{"compound": "dissociation of SiN(C(CH₃)(NCH₃))(CH₃)* into Me-amd* and Si* on the Ru(10-11) surface", "system": "Me-amd: N,N'-dimethylacetamidinate", "method": "RPBE//rev-vdW-DF2", "remark": "not checked against measurements", "energy change of the surface reaction, each species adsorbed on its own [eV]": -0.37}
{"compound": "CH₃C(CH₂)(CH₃)NH₂* → CH₃C(CH)(CH₃)NH₂* + H* on Mo(110)", "method": "RPBE//rev-vdW-DF2", "remark": "not checked against measurements", "energy change of the surface reaction, each species adsorbed on its own [eV]": -0.49}